Computed values

When ordered Ga<sub>0.5</sub>Al<sub>1.5</sub>O<sub>3</sub> (space group No. 155) is calculated with DFT (LDA) (remark: doubtful: it includes the strain energy of another functional's geometry), the total-energy difference E − E(ordered R3) is 8.250 meV atom⁻¹.

When Sc2InGaO6 (space group R32) (R32 order with 0% unlike pairs) is calculated with optB88-vdW (remark: doubtful: it includes the strain energy of another functional's geometry), the total-energy difference E − E(ordered R3) is 1.394 meV atom⁻¹.

When ordered Ga<sub>1.5</sub>Al<sub>0.5</sub>O<sub>3</sub> (space group No. 155) (ordered R32 structure with 38% unlike-atom pairs) is calculated with revPBE (remark: doubtful: it includes the strain energy of another functional's geometry), the total-energy difference E − E(ordered R3) is 0.611 meV atom⁻¹.

When ordered In<sub>1.5</sub>Ga<sub>0.5</sub>O<sub>3</sub> (space group No. 148) (ordered R-3 structure with 50% unlike-atom pairs) is calculated with DFT-PBE, the total-energy difference E − E(ordered R3) is 6.417 meV atom⁻¹.